DFT results

Q: What does GGA-PBEsol give for HfSn3Zr4C2 in Fmmm?
A: The lowest zone-center optical phonon frequency (negative if imaginary) is -182.0 cm-1.

Q: What does DFT-LDA give for Pb₃CdTe₄ in C2/m, no. 12?
A: The bulk modulus is 51 GPa.

Task: estimate the PET-OMat-S (machine-learned potential) result for SiGe in P-6m2.
Answer: volume 22.0 A^3/atom

Q: What does r²SCAN give for AgCu2AsSe4 in I-42m (on the lattice of AgCu2AsS4)?
A: The ⟨dNN⟩ is 2.304 Å and the average nearest-neighbor distance at the 4-coordinate Se site is 2.336 Å.

Q: What does r²SCAN give for TaPt₂S₂Se₄ in P3m1, no. 156 (remark: doubtful: it includes the strain energy of another functional's geometry)?
A: The E_f is -0.62 eV atom⁻¹.

Task: estimate the rVV10 result for Zr₂TeSe₆ in C2/m, no. 12.
Answer: hole eff. mass (directional harmonic avg.) 0.575 m0

Task: estimate the HSE result for InB₃P₄ in R3m, no. 160 (10 GPa).
Answer: calculated energy gap 0.00 eV

Q: What does r²SCAN give for V₃SnN in Pm3̄m, no. 221?
A: The E_f is -0.56 eV atom⁻¹.

Task: estimate the r²SCAN result for NbNi₂ in P6/mmm, no. 191.
Answer: D_calc 9.065 g/cm³, ⟨dNN⟩ 2.459 Å, lattice parameter a 4.129 Å, unit cell dimension c 2.609 Å and average nearest-neighbor distance at the 14-coordinate Nb site 2.702 Å

Q: What does DFT-LDA give for Al₂InBNP₃ in Cm, no. 8 (remark: doubtful: it includes the strain energy of another functional's geometry)?
A: The mixing enthalpy with respect to Cm Al₃BNP₃ and Cm In₃BNP₃ is -57.00 meV/atom.

Q: What does DFT-LDA give for RuNi₂Ag in R3̄m, no. 166 (constrained to the CoNi₂Ag lattice) (remark: doubtful)?
A: The ⟨vF⟩ is 3.207 10⁵ m/s.

Q: What does GGA-PBEsol give for Ba₃Lu₄O₉ in R32, no. 155 (strained +1.8% in shear between [112̄0] and [11̄00]) (remark: without LO-TO splitting)?
A: The highest Γ-point phonon frequency is 677 cm-1.

Task: estimate the PET-MAD-S 1.6 (machine-learned potential) result for titanium orthosilicate in Cmmm, no. 65.
Answer: lowest zone-center optical phonon frequency (negative if imaginary) 115.7 cm-1, Tr(κL)/3 at 300 K 22.78 W/mK and isotropic average of the lattice thermal conductivity tensor at 300 K in the absence of isotopic disorder 22.97 W/mK

Task: estimate the BEEF-vdW result for LaZr₂Ni in P4/mmm, no. 123.
Answer: volume 22.4 A^3/atom

Task: estimate the HSE12s+SOC result for Mo2Ag2Cu in I4mm (at 8 GPa).
Answer: electronic DOS in a window of about ±0.2 eV centered on the Fermi energy 0.537 states/eV per atom

Task: estimate the GGA-PBEsol result for YFeB₂O₆ in R3̄, no. 148 (remark: not the ground state).
Answer: total magnetic moment per atom 0.50 μB/atom